Simulation summary

CdCl2, sheet, two layers, turned 180°, Cl over Cl by DFT (LDA) -> calculated band gap Eg 3.7 eV
CuAu-I GaAlAs₂ by DFT-PBEsol -> calculated band gap Eg 1.0 eV
HfTiSe₂TeS in P3m1, SL with (m, n) = (1, 1) by DFT-HSE06 -> calculated band gap Eg 0.0 eV
AlAsS₂Se₂ in P-4 by DFT-HSE06 -> calculated band gap Eg 2.0 eV
silver titanium sulfide (Ag₄TiS₄) in I-42m by r2SCANh -> calculated band gap Eg 2.2 eV
Pt₆SbAs in P4/nmm, SL with (m, n) = (2, 2) by DFT-PBE -> calculated band gap Eg 0.0 eV
intermetallic AgCu₂Au in P3m1 by LAK -> calculated band gap Eg 0.0 eV
intermetallic CoPd₂Ni₂ in R3m by DFT-PBE -> calculated band gap Eg 0.0 eV
indium sulfide (InS), 2D sheet by r2SCAN+D3(BJ) -> calculated band gap Eg 2.3 eV
indium selenide (InSe), 2D sheet, 180°-twisted bilayer with Se in the hollow position by DFT (LDA) -> calculated band gap Eg 0.8 eV
BiSbSe₃, 2D sheet by DFT-HSE06 -> calculated band gap Eg 1.2 eV
cadmium fluoride (CdF₂), 2D sheet, 2L, θ = 180°, F atop Cd by PBE+D3(BJ) -> calculated band gap Eg 3.2 eV